Simulation summary

| Compound | Symmetry | System | Method | Remark | Result | lab value |
|---|---|---|---|---|---|---|
| monoclinic Cd4Se3Te | Cm, #8 | As on the Se site (As_Se) (site 2 of 3), 1 out of 12 | DFT-PBEsol | - | substitution energy E_sub 1.88 eV | - |
| rhombohedral CdHgS2 (cadmium mercury sulfide) | R3m, #160 | (11-20) surface, 6.3 Å slab | r²SCAN+SOC | doubtful: it includes the strain energy of another functional's geometry | surface formation energy 0.38 J/m² | - |
| MgSiO3 | C2/m | - | DFT-PBE | - | theoretical smallest direct gap 4.684 eV | MgSiO3 (enstatite, Pbca): band gap 8.8 eV (300 K, normal-incidence specular reflectance) |
| GeSb2Se4 | - | Cl on the Se site (Cl_Se) (next to 3 Ge) in a sheet, 1 out of 16 | PET-OMat-S (machine-learned potential) | - | substitution energy E_sub -0.76 eV | - |
| (110)-oriented tetragonal intermetallic RuNiAl3 surface | I4mm, #107 | 6.5 Å slab | DFT (r2SCAN) | - | average DOS within approximately ±0.2 eV of the Fermi level 0.432 states/eV per atom | - |
| rhombohedral MgBa2B6O12 | R-3, #148 | K on the Ba site (K_Ba), 1 out of 4 | DFT-PBE | - | substitution energy E_sub 4.72 eV | - |
| CoSbS | P213 | neutral S-on-Co antisite, 24-atom cell | DFT-PBE | doubtful: the moment doesn't fit the electron count, so bands are partly filled on this k-mesh | theoretical widest band gap in the vicinity of the Fermi level 0.349 eV; theoretical highest occupied to lowest unoccupied eigenvalue gap 0.000 eV | undoped CoSbS (pararammelsbergite type, Pbca): band gap 0.5 eV (thermal gap, from data above 600 K, resistivity vs temperature) |
| monoclinic In6TeSe2S3 | Cm, #8 | atomically thin sheet, 1L | DFT (LDA) | - | theoretical smallest direct gap 1.464 eV | - |
| InBPSb | P3m1 | (11-20) surface, 7.9 Å film | HSE06@PBE | - | theoretical VBM–CBM gap 1.33 eV | - |
| (110)-oriented orthorhombic intermetallic FeCoPd2 surface | Pmmm, #47 | 4.4 Å slab | DFT-PBE | - | surface formation energy 1.55 J/m² | - |
| trigonal Pt3TeSe5 | P3m1, #156 | - | rev-vdW-DF2 | - | average DOS within approximately ±0.4 eV of the Fermi level 0.341 states/eV per atom | - |
| (010)-oriented orthorhombic NbTaCN surface | Pmm2, #25 | 11.0 Å slab | DFT (r2SCAN) | doubtful: it includes the strain energy of another functional's geometry | surface formation energy 1.38 J/m² | - |
| Fe3Pt3SbAs2 | P-62m | - | WC | - | theoretical VBM–CBM gap 0.00 eV | - |
| monoclinic Hf2CN | C2/m, #12 | - | DFT-PBE | - | shortest interatomic distance d_min 2.237 Å | - |
| rhombohedral Na2VBiO6 (sodium vanadium bismuth oxide) | R3, #146 | - | mBJ | doubtful | me* 0.93 m_e | - |
| (10-10)-oriented rhombohedral intermetallic CaAg4Bi2 surface | R-3m, #166 | 4.2 Å slab | DFT-PBE | - | surface formation energy 0.59 J/m² | - |